Within DFT-r2SCAN, natroxalate (Na2C2O4) is found to have a root mean square displacement (RMSD) of Na along the crystallographic a axis at 298 K of 0.136 Å, a √⟨u_b²⟩ of Na at 298 K of 0.120 Å, a root mean square atomic displacement (Na, ∥ c, 298 K) of 0.123 Å, a root mean square displacement (RMSD) of C along the crystallographic a axis at 298 K of 0.109 Å, a √⟨u_b²⟩ of C at 298 K of 0.101 Å and a root mean square atomic displacement (C, ∥ c, 298 K) of 0.096 Å.
Within r2SCAN+rVV10, 4H-NbSe2 in P-6m2 is found to have a root mean square atomic displacement (Nb, ∥ c, 298 K) of 0.088 Å, a u_rms,⊥c(Nb, 298 K) of 0.074 Å, a root mean square atomic displacement (Se, ∥ c, 298 K) of 0.083 Å and a u_rms,⊥c(Se, 298 K) of 0.080 Å.
perovskite CaTcO3 was studied in DFT-r2SCAN, where its root mean square displacement (RMSD) of Ca along the crystallographic a axis at 298 K equals 0.077 Å, its √⟨u_b²⟩ of Ca at 298 K equals 0.083 Å, its root mean square atomic displacement (Ca, ∥ c, 298 K) equals 0.080 Å, its root mean square displacement (RMSD) of Tc along the crystallographic a axis at 298 K equals 0.050 Å, its √⟨u_b²⟩ of Tc at 298 K equals 0.051 Å and its root mean square atomic displacement (Tc, ∥ c, 298 K) equals 0.052 Å.
CaMoO3 in P21/c was studied in r2SCAN+U, where its root mean square displacement (RMSD) of Ca along the crystallographic a axis at 298 K equals 0.088 Å, its √⟨u_b²⟩ of Ca at 298 K equals 0.081 Å, its root mean square atomic displacement (Ca, ∥ c, 298 K) equals 0.077 Å, its root mean square displacement (RMSD) of Mo along the crystallographic a axis at 298 K equals 0.053 Å, its √⟨u_b²⟩ of Mo at 298 K equals 0.054 Å and its root mean square atomic displacement (Mo, ∥ c, 298 K) equals 0.052 Å.
AuSb2Xe2F12 in P-1 was studied in r2SCAN+rVV10, where its root mean square displacement (RMSD) of Au along the crystallographic a axis at 298 K equals 0.159 Å, its √⟨u_b²⟩ of Au at 298 K equals 0.152 Å, its root mean square atomic displacement (Au, ∥ c, 298 K) equals 0.136 Å, its root mean square displacement (RMSD) of Sb along the crystallographic a axis at 298 K equals 0.148 Å, its √⟨u_b²⟩ of Sb at 298 K equals 0.152 Å and its root mean square atomic displacement (Sb, ∥ c, 298 K) equals 0.143 Å.
InHfTaO6 in #163 was studied in DFT-r2SCAN, where its root mean square atomic displacement (In, ∥ c, 298 K) equals 0.063 Å, its u_rms,⊥c(In, 298 K) equals 0.065 Å, its root mean square atomic displacement (Hf, ∥ c, 298 K) equals 0.081 Å, its u_rms,⊥c(Hf, 298 K) equals 0.059 Å, its root mean square atomic displacement (Ta, ∥ c, 298 K) equals 0.069 Å and its u_rms,⊥c(Ta, 298 K) equals 0.057 Å.
CaAl2Se2S2 in Cccm was studied in DFT-r2SCAN, where its root mean square displacement (RMSD) of Se along the crystallographic a axis at 298 K equals 0.092 Å, its √⟨u_b²⟩ of Se at 298 K equals 0.123 Å, its root mean square atomic displacement (Se, ∥ c, 298 K) equals 0.096 Å, its root mean square displacement (RMSD) of S along the crystallographic a axis at 298 K equals 0.095 Å, its √⟨u_b²⟩ of S at 298 K equals 0.097 Å and its root mean square atomic displacement (S, ∥ c, 298 K) equals 0.124 Å.
ZrCoP in #62 was studied in DFT-r2SCAN, where its root mean square displacement (RMSD) of P along the crystallographic a axis at 298 K equals 0.059 Å, its √⟨u_b²⟩ of P at 298 K equals 0.056 Å and its root mean square atomic displacement (P, ∥ c, 298 K) equals 0.068 Å.
CuO in I4/m was studied in DFT-r2SCAN, where its root mean square atomic displacement (Cu, ∥ c, 298 K) equals 0.064 Å, its u_rms,⊥c(Cu, 298 K) equals 0.088 Å, its root mean square atomic displacement (O, ∥ c, 298 K) equals 0.069 Å and its u_rms,⊥c(O, 298 K) equals 0.093 Å.
Sr3Ni2O5 in #71 was studied in r2SCAN+U, where its root mean square displacement (RMSD) of Sr along the crystallographic a axis at 298 K equals 0.069 Å, its √⟨u_b²⟩ of Sr at 298 K equals 0.070 Å, its root mean square atomic displacement (Sr, ∥ c, 298 K) equals 0.068 Å, its root mean square displacement (RMSD) of Ni along the crystallographic a axis at 298 K equals 0.072 Å, its √⟨u_b²⟩ of Ni at 298 K equals 0.054 Å and its root mean square atomic displacement (Ni, ∥ c, 298 K) equals 0.056 Å.
fergusonite ErNbO4 was studied in DFT-r2SCAN, where its root mean square displacement (RMSD) of Er along the crystallographic a axis at 298 K equals 0.065 Å, its √⟨u_b²⟩ of Er at 298 K equals 0.063 Å, its root mean square atomic displacement (Er, ∥ c, 298 K) equals 0.066 Å, its root mean square displacement (RMSD) of Nb along the crystallographic a axis at 298 K equals 0.061 Å, its √⟨u_b²⟩ of Nb at 298 K equals 0.067 Å and its root mean square atomic displacement (Nb, ∥ c, 298 K) equals 0.058 Å.
Within DFT-r2SCAN, LiNdSn in P63mc is found to have a root mean square atomic displacement (Li, ∥ c, 298 K) of 0.214 Å, a u_rms,⊥c(Li, 298 K) of 0.109 Å, a root mean square atomic displacement (Nd, ∥ c, 298 K) of 0.084 Å, a u_rms,⊥c(Nd, 298 K) of 0.099 Å, a root mean square atomic displacement (Sn, ∥ c, 298 K) of 0.104 Å and a u_rms,⊥c(Sn, 298 K) of 0.084 Å.
Within r2SCAN+rVV10, SrCuSbSe3 in P21/m is found to have a root mean square displacement (RMSD) of Sr along the crystallographic a axis at 298 K of 0.116 Å, a √⟨u_b²⟩ of Sr at 298 K of 0.095 Å, a root mean square atomic displacement (Sr, ∥ c, 298 K) of 0.132 Å, a root mean square displacement (RMSD) of Cu along the crystallographic a axis at 298 K of 0.150 Å, a √⟨u_b²⟩ of Cu at 298 K of 0.135 Å and a root mean square atomic displacement (Cu, ∥ c, 298 K) of 0.144 Å.
Within DFT-r2SCAN, La2BiInO7 in Imma is found to have a root mean square displacement (RMSD) of La along the crystallographic a axis at 298 K of 0.070 Å, a √⟨u_b²⟩ of La at 298 K of 0.077 Å, a root mean square atomic displacement (La, ∥ c, 298 K) of 0.074 Å, a root mean square displacement (RMSD) of Bi along the crystallographic a axis at 298 K of 0.055 Å, a √⟨u_b²⟩ of Bi at 298 K of 0.056 Å and a root mean square atomic displacement (Bi, ∥ c, 298 K) of 0.057 Å.
AgIrS2 in #11 was studied in DFT-r2SCAN, where its root mean square displacement (RMSD) of Ag along the crystallographic a axis at 298 K equals 0.183 Å, its √⟨u_b²⟩ of Ag at 298 K equals 0.214 Å, its root mean square atomic displacement (Ag, ∥ c, 298 K) equals 0.085 Å, its root mean square displacement (RMSD) of Ir along the crystallographic a axis at 298 K equals 0.061 Å, its √⟨u_b²⟩ of Ir at 298 K equals 0.058 Å and its root mean square atomic displacement (Ir, ∥ c, 298 K) equals 0.066 Å.
CaCu5-type YNi5 was studied in DFT-r2SCAN, where its root mean square atomic displacement (Y, ∥ c, 298 K) equals 0.093 Å, its u_rms,⊥c(Y, 298 K) equals 0.074 Å, its root mean square atomic displacement (Ni, ∥ c, 298 K) equals 0.064 Å and its u_rms,⊥c(Ni, 298 K) equals 0.078 Å.